First-principles data

| crystal | symmetry | functional | theoretical minimum direct band gap [eV] |
|---|---|---|---|
| HgZn2Cd2STe4 | P1 | HSE06 | 1.356 |